Calculated properties

Task: estimate the DFT-HSE06 result for near-interfacial H_i defect in an a-La2O3/a-SiO2 stack (2.8 Å into the amorphous La2O3 from interface 1, bonded to 1 La + 1 O at charge +1, bonded to 4 La at charge -1) (remark: one site in one model; a metastable level; the H stays a proton, with its electrons on the stack's own atoms; this method missed its lab check; includes rebonding).
Answer: optical (vertical) transition level ε_opt(0→+1) with respect to the valence band maximum of amorphous La2O3 2.77 eV, relaxation energy after the vertical transition from charge 0 to +1 1.36 eV and mass-weighted structural difference between the equilibrium geometries in charge states +1 and 0 8.1 amu^½ Å

Q: What does DFT-HSE06 give for oxygen vacancy near the a-La2O3/a-HfO2 interface (2.2 Å into the amorphous HfO2 from interface 2, at a site bonded to 4 Hf) (remark: one site in one model; a metastable level; the glass itself may hold the carrier; this method missed its lab check; includes rebonding)?
A: The optical (vertical) transition level ε_opt(0→-1) with respect to the valence band maximum of amorphous La2O3 is 4.93 eV, the relaxation energy after the vertical transition from charge 0 to -1 is 0.85 eV, the optical (vertical) transition level ε_opt(-1→0) with respect to the valence band maximum of amorphous La2O3 is 2.94 eV, the relaxation energy after the vertical transition from charge -1 to 0 is 1.14 eV and the mass-weighted structural difference between the equilibrium geometries in charge states 0 and -1 is 5.5 amu^½ Å.